Compound, Symmetry, Case, Functional, Remark, Volume change [%]
HfZr₂TiO₈, "P4̄m2, #115", at 4 GPa, DFT (PBE), -, -2.397
hcp cobalt, -, at 15 GPa, DFT (PBEsol), -, -5.202
Cd2Zn3S4Se, R3m, at 1.5 GPa, r2SCAN meta-GGA, -, -2.107
GeSn₂C₃, "P3m1, #156", at 4 GPa, rev-vdW-DF2, -, -4.805
γ-InSe, R3m, at 1.5 GPa, PBE+D3(BJ), -, -4.664
2H-barium manganite, "P6₃/mmc, #194", at 1.5 GPa, DFT (PBEsol), not the ground state, -1.555
CuGaOTe, P3m1, at 3 GPa, DFT (PBEsol), -, -3.807
Mn₂NiAuSb₂, "R3m, #160", at 2 GPa, DFT (PBEsol), -, -1.799
La4InSnSi4, P4/m, at 6 GPa, DFT (PBE), -, -8.252
cesium silver antimony iodide (Cs₂AgSbI₆), "P4/mmm, #123", at 6 GPa, DFT (PBE), -, -19.64
NbWO₅, "I4mm, #107", at 4.5 GPa, DFT (PBEsol), -, -3.148
L10 PtZn, -, at 6 GPa, DFT (PBE), -, -3.129
silver cobalt oxide (AgCoO₂), "P4/mmm, #123", at 4 GPa, DFT (PBE), not the ground state, -3.496
VMoS₂Se₂, "P6̄m2, #187", at 3 GPa, PBE+D3(BJ), -, -5.058
W₂SeO₉, "P4/mmm, #123", at 4.5 GPa, DFT (PBE), -, -2.216
PbHgSSe, "R3m, #160", at 2 GPa, rev-vdW-DF2, -, -4.894